First-principles data

* KBa2Al3Si3 (P-62m, no. 189): r2SCAN meta-GGA density 3.17 g/cc, energy above the convex hull of competing phases 35 meV atom⁻¹, cohesive energy (E_coh) 3.63 eV/atom, N(EF) 0.46 per eV per atom
* Ta2B9 (P-62m, no. 189): r2SCAN meta-GGA density 8.44 g/cc, energy above the convex hull of competing phases 643 meV atom⁻¹, cohesive energy (E_coh) 6.31 eV/atom, N(EF) 0.21 per eV per atom
* Cs3Zr2I9 (P63/mmc, no. 194): r²SCAN+rVV10 density 4.81 g/cc, energy above the convex hull of competing phases -5 meV atom⁻¹, cohesive energy (E_coh) 3.36 eV/atom
* ZrSnS3 (Pnma, no. 62): r²SCAN+rVV10 density 4.24 g/cc, energy above the convex hull of competing phases -15 meV atom⁻¹, cohesive energy (E_coh) 5.04 eV/atom [experiment: density = 4.302 g/cm³ (orthorhombic, calculated from X-ray cell)]